First-principles data

Be₂Mg₃Se₂Te₃ (R3m, no. 160); SCAN+rVV10; calculated lowest direct band-gap energy E_dir: 1.879 eV
calcite-type indium(III) borate, -2% [11̄00] uniaxial strain; GLLB-SC; electron effective mass m*: 0.46 m_0
In3GaAs2Sb2 (Amm2), +1% biaxial strain in the (010) plane; N12; cell volume per atom: 30 Å³/atom
SrPd₂SnP (I4mm, no. 107); RPA@r2SCAN; ΔEf: -0.8 eV per atom
GeH₃F₂NOS (P1̄, no. 2), 0.5 GPa; r2SCAN+D3(BJ) (remark: doubtful); electron effective mass m*: 0.81 m_0
CrB₃ (R3̄m, no. 166), fixed MoB₃ cell; DFT-PBEsol; calculated bandgap: 0.0 eV
CrSiO₃ (Pmma, no. 51), parallel (FM) spin order; r2SCAN+rVV10; cell volume per atom: 12 Å³/atom
Na₂Mg₂AsP (P4̄m2, no. 115); TPSS; electron effective mass m*: 0.12 m_0